amorphous In-Ga-Zn-O (In:Ga:Zn = 1:3:6), Ga atom (neighbours O at 1.83, 1.85, 1.88 and 2.00 Å; nearest metal Zn at 3.10 Å; 2.0 Å from the defect) at an O vacancy (charge +2; the missing O was bonded to 1 Ga and 3 Zn; nearest metals Ga at 2.0 Å, Zn at 2.1 Å, Zn at 2.7 Å, Zn at 2.8 Å and Ga at 3.4 Å); HSE06 ΔSCF on r²SCAN geometries (remark: not checked against measurements; a learned potential made the glass; without the cell's charged background, about 0.2 eV higher per unit of positive charge); gallium 2p core-level binding energy minus its mean value in the film without defects 0.70 eV
amorphous In2O3 (a-In2O3), In atom (neighbours O at 2.09, 2.23, 2.24, 2.34 and 2.58 Å; H at 1.83 Å; nearest metal In at 3.19 Å; 1.83 Å from the defect) at an O vacancy with one H 3.3 Å away (charge -1; as H on metal; the missing O was bonded to 3 In; the metals nearest to the vacant site are In at 1.4 Å, In at 1.9 Å, In at 2.3 Å, In at 3.1 Å and In at 3.8 Å); DFT (r2SCAN) (remark: such values missed their lab check, which had only other elements; a learned potential made the glass; metals trap two of the electrons, and in HSE06 such forms are almost never as stable as charge +1; the sign means little, as η is near 1); indium-115 quadrupolar coupling C_Q 321 MHz; electric-field-gradient (EFG) asymmetry η 0.90
4H-SiC (P63mc) at a substitutional Ti doping level of 7.6×10²⁰/cm³ (1.56% of C lattice sites), periodic array of neutral dopants, site beside 4 Si (quasi-cubic), at the undoped r2SCAN lattice, site symmetry m, no spin-orbit coupling; LAK on r²SCAN geometries (remark: not checked against measurements); centroid of the Ti d resonance in the conduction band with respect to the VBM 3.14 eV; E_bottom(Ti d level in CB) − E_V 3.00 eV; upper edge of the Ti d level in the conduction band relative to the VBM 3.71 eV; occupancy of the Ti d level in the conduction band 0.0 %; Ti site-projected character of the CB-resonant Ti d state 51 %
(101) surface of α-cristobalite SiO2 bearing 2.4 trimethylsiloxy and 2.4 OH groups per nm², etch step (*O)Si(CH3)3 + HF(g) + H2O(g) → *OH + H2O(g) + SiF(CH3)3(g) (HF breaking the last Si-O back bond, with H2O as the proton's relay), 1.63 nm² cell; ωB97M-V//r²SCAN+rVV10 (remark: not checked against measurements); joint adsorption energy of both molecules prior to reaction, with negative values for bound states -1.33 eV; reaction energy at infinite separation of both reactants and products -0.29 eV; final-state energy before desorption, relative to the separated reactants -1.18 eV; ΔE_des for both gaseous products 0.90 eV
monoclinic HfO2(010) between W(110) electrodes with 5.6 more O per nm², O atom (bonded to 2 W at 2.04 to 2.11 Å and 1 Hf at 2.05 Å; 3.6 Å from the defect's centre; 1.6 Å into the monoclinic HfO2(010) from the electrode's outer plane) at H on O's site (1.8 Å into the monoclinic HfO2(010) from the electrode's outer plane) in a stack; LAK ΔSCF on r²SCAN geometries (remark: atoms' shifts narrowly missed their lab check; one small model of the interface; includes a wider rearrangement of the stack; the shift's zero is unsure by a few tenths of an eV); O 1s BE shift (zero at the mean line of defect-free monoclinic HfO2(010), 3–5.5 Å from the metal) -0.82 eV
β-Si3N4(0001) with 6.0 NH2 and 6.0 NH per nm², reaction N-SiHCl2* + NH2 → N-SiCl2* + NH3 (hydrogen abstraction by a radical; following N-H* + SiHCl3 → N-SiHCl2* + HCl; the grafted Si is bonded to one NH of the surface), 1.50 nm² cell; HSE06-D3(BJ)//r²SCAN+rVV10 with a ωB97M-V cluster correction (remark: not checked against measurements); energy of reaction ΔE_r (reactants and products both separated) -0.78 eV; reaction energy ΔE from non-interacting reactants to adsorbed products, desorption not included -1.03 eV; desorption energy of the gas-phase product 0.24 eV
Ru(0001) with a quarter monolayer of atomic oxygen adsorbed at hcp hollows in a (2×2) arrangement, surface O atom (bonded to 3 Ru, and to Ru of the adsorbate; 0.1 Å above the adsorbate-free surface's top heavy atom) beside reacted (benzene)(1,3-cyclohexadiene)ruthenium (split into C6H8Ru (on O and Ru) and C6H6 (with no bond to the surface)), coverage 0.99 per nm²; RPBE ΔSCF on r²SCAN+rVV10 geometries (remark: its lab check passed, but had no case like this; other products may be lower); O 1s binding energy (referenced to the Fermi level, calibrated to one measured line) 530.72 eV
gas-phase ligand exchange CoCl2 + SiH3N(CH3)2 → Co(N(CH3)2)Cl + SiH3Cl; collision-limit rate theory on PW6B95-D3(BJ)//ωB97X-D3(BJ) (remark: not checked against measurements; no saddle was found, and the real rate may be far lower); log10 of the upper-bound bimolecular rate constant in cm³/(molecule·s) at 100 °C (high-pressure limit) -13.8; log10 of the upper-bound bimolecular rate constant in cm³/(molecule·s) at 200 °C (high-pressure limit) -12.7; log10 of the upper-bound bimolecular rate constant in cm³/(molecule·s) at 300 °C (high-pressure limit) -12.0; log10 of the upper-bound bimolecular rate constant in cm³/(molecule·s) at 400 °C (high-pressure limit) -11.5
cassiterite (tin dioxide), Br interstitial, in the lowest form on its migration path; hybrid DFT (HSE06) (remark: a rival form or path lies close; not checked against measurements); lowest diagonal component of the elastic dipole tensor in its principal axes, for charge state +1 and a Fermi level at the valence band edge (positive if it swells the crystal) 15.3 eV; middle of the three eigenvalues of the elastic dipole P, charge state q = +1, Fermi level pinned at the VBM, P > 0 for expansion 30.9 eV; largest elastic dipole eigenvalue at charge +1, Fermi energy at the valence-band maximum (positive if the lattice expands) 39.2 eV
cation-codoped polar orthorhombic Hf0.5Zr0.5O2 containing Y (6.25% of cation sites) and W (3.12% of cation sites), stress-free, one quasi-random Zr15Hf14Y2WO64 cell; HSE06 on r²SCAN+rVV10 geometries (remark: not checked against measurements); computed bandgap energy (counting any defect levels) 3.99 eV
a shorted capacitor of wurtzite Al0.67Sc0.33N (0001) between Nb(111) electrodes, 8 cation planes thick, ordered alloy with zigzag chains of the rarer cation, bcc Nb strained to fit the film, abrupt single-domain model; PBEsol with a finer k-mesh on r²SCAN+rVV10 geometries (remark: the same calculation in r2SCAN+rVV10 missed its lab check; the electrode is strained by up to 5.3%; includes any change in the interface's bonding); n-type Schottky barrier for P away from the electrode relative to P toward it 0.21 eV
gallium nitride, B–Cd defect pair (B_{Ga}–Cd_{Ga}), charge 0, spin 1/2, about C1 symmetry, nucleus: B with 4 N at 1.61 to 1.67 Å, part of the defect, 1.61 Å from the atom with the most spin; hybrid DFT (HSE06) (remark: in a test radical the isotropic part was over 25% off the all-electron value); smallest-magnitude principal value of the ¹¹B hyperfine tensor -15.9 MHz; intermediate-magnitude principal value of the ¹¹B hyperfine tensor -21.3 MHz; principal ¹¹B hyperfine coupling constant with the largest absolute value -22.7 MHz; part of the ¹¹B hyperfine constant a_iso due to core-electron spin polarization 1.76 MHz
a-InZnO (In:Zn = 1:1), Zn atom (bonded to 4 O; 2.32 Å from the defect) at an O vacancy holding one H (charge +1; as H on metal; the missing O was bonded to 2 In and 2 Zn; nearest metals Zn at 1.9 Å, In at 2.1 Å, In at 2.2 Å, Zn at 2.3 Å and Zn at 3.0 Å); HSE06 on r²SCAN geometries (remark: such values missed their lab check; a learned potential made the glass); ⁶⁷Zn quadrupolar coupling constant C_Q -18.6 MHz
reconstructed clean monoclinic HfO2(001) after O → 2 Cl replacement at a density of 2.8 per nm², recoil ejection of Cl from the surface, kick along the outward normal to the Cl atom, which has 3 Cl-Hf bonds to the surface and lies 2.26 Å below the highest atom, 1.06 nm² cell at 0 K; r²SCAN molecular dynamics (remark: not checked against measurements; the fragment may still share charge with the slab where its flight was stopped); recoil energy threshold 7.31 eV; threshold recoil energy as a multiple of the removal energy without relaxation 1.27
magnesium oxide, Sn hopping between interstitial positions, path: the lowest for long-range travel, charge +4; DFT (r2SCAN) (remark: not checked against measurements); migration barrier at a hydrostatic volumetric strain of -1.5% 3.513 eV; migration barrier at a hydrostatic volumetric strain of +1.5% 3.224 eV; diffusion barrier with -2% equibiaxial strain applied in the (001) plane (most favourable orientation) 3.282 eV; diffusion barrier with +2% equibiaxial strain applied in the (001) plane (most favourable orientation) 2.573 eV; lowest migration barrier over all orientations with uniaxial stress along [110] giving -1% strain 3.339 eV; lowest migration barrier over all orientations with uniaxial stress along [110] giving +1% strain 3.100 eV
lanthanum interstitial in amorphous Cu50Ta50, relaxed from the largest voids, mean over sites; RPBE on r²SCAN geometries (remark: not checked against measurements; a learned potential made the glass); heat of solution relative to bulk La 1.65 eV
4H-silicon carbide, Au substituting for Si, 4H polytype, charge -1, spin 1, on the hexagonal site of Si, about Cs symmetry, nucleus: Au with 4 C at 2.13 to 2.14 Å, part of the defect and with the most spin; DD-PBE0 on HSE06 geometries (remark: transition-metal guests' couplings missed their lab check; the ground state is unsure; the orbital term is left out, and may be large); ¹⁹⁷Au Fermi contact term a_iso -56.9 MHz; ¹⁹⁷Au hyperfine anisotropy parameter (A_∥ − a_iso)/2 -11.0 MHz
anatase titanium dioxide [I41/amd], Ni substituting for Ti, charge +2, spin 1, about C2 symmetry, nucleus: O with 1 Ni at 1.84 Å and 2 Ti at 1.98 to 1.99 Å, 2.59 Å from the atom with the most spin, mean of 2 alike; PBEsol on HSE06 geometries (remark: a lower, rearranged state exists); isotropic hyperfine interaction with the oxygen-17 nucleus 0.19 MHz; ¹⁷O anisotropic hfi parameter (A∥ − a)/2 -4.67 MHz; ¹⁷O quadrupole coupling constant -6.62 MHz; Voronoi atomic spin population ρ 0.035 electrons
As-vacancy defect near the interface between HfO2 and GaAs(110), 5.0 Å into the GaAs from interface 1, the upper (110) face of GaAs against HfO2, at a site bonded to 4 Ga; HISS (remark: one site in one model; shallow levels aren't counted; the defect moves or rebonds away from this site); stable charge state at the VBM of GaAs 3 e; thermodynamically stable charge state at E_F = E_CBM in GaAs -3 e
amorphous In-Ga-Zn-O (In:Ga:Zn = 1:3:2), Ga atom (bonded to 4 O; to 5 O without the defect; 3.29 Å from the defect) at an O vacancy (charge 0; the missing O was bonded to 2 In, 1 Ga and 1 Zn; nearest metals In at 1.8 Å, Zn at 1.9 Å, In at 2.3 Å, Zn at 3.2 Å and Ga at 3.2 Å); DFT (r2SCAN) (remark: such values missed their lab check; a learned potential made the glass; includes a lasting rearrangement of the glass); nuclear quadrupole coupling constant C_Q of ⁷¹Ga 13.5 MHz; electric-field-gradient (EFG) asymmetry η 0.45
the reaction HCOOH* → COOH* + H* on Rh(211) precovered with 1.7 (EtCp) per nm², 1.78 nm² cell; RPBE//rev-vdW-DF2; intrinsic activation energy of the surface step, from the adsorbed reactant 0.19 eV; activation barrier for the back reaction starting from separately adsorbed products 0.88 eV
oxygen interstitial close to the SiO2/Si3N4 interface, 0.5 Å into the amorphous SiO2 from interface 2, bonded to 2 Si at charge +2, bonded to 2 Si at charge -2; hybrid DFT (HSE06) (remark: one site in one model; its depth differs with its charge); net spin moment of the cell at charge -2 0.00 μ_B; shortest bond distance from the O atom, to a neighbouring Si, charge state -2 1.597 Å; IAO charge on the oxygen atom (q = -2) -0.93 e
ZrSi2 [Cmcm], Ca migration by the vacancy mechanism, on Si's site, paired with a vacancy of Si, axes c < a < b; optB86b-vdW on r²SCAN geometries (remark: not checked against measurements; activation energies built on it missed their lab check); activation energy for migration in the [100] direction 1.67 eV; upper estimate of the hopping barrier for two-dimensional migration within the (010) plane 1.72 eV; upper-bound activation energy for migration in three dimensions 2.71 eV; E_saddle,max (solute hops) − E_min (solute–vacancy pair) 1.67 eV
NbSi2 [P6222], W migration by the vacancy mechanism, on Nb's site, paired with a vacancy of Nb; PBEsol on r²SCAN geometries (remark: not checked against measurements); solute–vacancy binding energy (positive = attractive) 0.20 eV
reactant complex of the gas-phase insertion Pt(MeCp)(CH3)3 + GeH2 → Pt(GeH2CH3)(MeCp)(CH3)2, singlet; PW6B95-D3(BJ)//ωB97X-D3(BJ) (remark: not checked against measurements); relative enthalpy at 298 K (vs. separated reactants) -114.7 kJ/mol
the second intermediate in the aqueous cleavage of the Si-H bond of SiH2(NH2)-H (a cluster model of hydrogen-rich nitride or polysilazane) by F⁻, 3 further explicit waters, etchant at 1 mol/L, associative path; at this point: adduct; B3LYP-D4/C-PCM; Si–H(leaving group) distance 1.486 Å; interatomic distance between Si and F in the new bond 1.739 Å; angle of the new bond relative to the bond to the leaving group 93 deg
4-atom Nb cluster on CH3-terminated Si(111), with one CH3 per top-layer Si atom, lowest form found, unreacted with the surface; HSE06+D3(BJ)//r²SCAN+rVV10 (remark: the same calculation in r2SCAN+rVV10 missed its lab check; an atom lies within the surface; includes the cost of raising sunken adatoms to the surface; rests on an intact structure that is metastable against reacting with the surface); energy gain per atom on clustering of isolated adatoms (positive if clustering is favourable) 0.16 eV
a-GaZnO (Ga:Zn = 1:5), Zn atom (bonded to 4 O; 3.53 Å from the defect) at interstitial H (charge -1; as H on metal; nearest metals Zn at 1.6 Å, Zn at 1.7 Å, Zn at 2.4 Å, Zn at 2.4 Å and Zn at 3.0 Å); DFT (r2SCAN) (remark: not checked against measurements; a learned potential made the glass; usually not the lowest form at this charge; without the cell's charged background, about 0.2 eV higher per unit of positive charge; with the core hole its sign may differ); Zn 1s BE shift (initial state only) vs. mean Zn BE of the defect-free film -0.16 eV; Zn 1s binding energy shift without final-state effects, relative to the same atom in the absence of the defect 0.03 eV
Al7BN8 [Cm], Pd on B's site, an ordered alloy; DFT (r2SCAN) (remark: this charge state isn't settled); nearest-neighbour Pd–N distance, charge state 0 2.12 Å; off-center distance of the Pd dopant, charge state 0 0.11 Å; nearest-neighbour Pd–N distance, charge state -1 2.18 Å; off-center distance of the Pd dopant, charge state -1 0.19 Å
normal Si-O bond close to the Si(001)/SiO2 interface, 0.7 Å into the amorphous SiO2 from interface 1, total charge 0, reaction: among the atoms of Si-O + HCl, a step that breaks Cl-H and forms Si-Cl and O-H; HISS (remark: one path at one site in one model; not checked against measurements); reaction energy, ΔE 1.56 eV
bare θ-TaN(0001), ending in Ta, ordered monolayer of the carboxylic acid C7H6O2 (R-COOH → RCOO* + ½ H2, R = phenyl); rev-vdW-DF2 (remark: not checked against measurements; the uncoated surface has a lower, rebuilt form; a small difference, which magnifies errors; at one density or more, a carboxylate has bent over, and binds through its carbon too; at one density or more, a ring has leant over, and binds through its carbons); incremental reaction energy per added molecule (3.36 → 3.84 nm⁻², negative if exothermic) -4.0 eV
fluorine atom adsorbed on the (100) surface of molybdenum, 1.3 F atoms/nm², most stable site; rev-vdW-DF2; vibrational wavenumber of F in the frozen host (lowest of its three modes) 121 cm^-1; vibrational wavenumber of F in the frozen host (intermediate mode of three) 174 cm^-1; F local vibrational mode (LVM) frequency, highest of three, host frozen 388 cm^-1